First-principles data

amorphous form of InGaZnO4, In atom (bonded to 6 O; 2.78 Å from the defect) at interstitial H (charge +1; as a hydroxyl; nearest metals Zn at 2.2 Å, In at 2.6 Å, Ga at 2.7 Å, In at 2.8 Å and Ga at 2.9 Å) / r2SCAN meta-GGA (remark: not checked against measurements; a learned potential made the glass; without the cell's charged background, about 0.2 eV higher per unit of positive charge; with the core hole its sign may differ) / In 1s XPS binding energy shift (initial-state approximation) referenced to the mean of all In sites in the defect-free film -0.09 eV / initial-state In 1s core-level shift (CLS) from the same atom's binding energy in the pristine structure 0.12 eV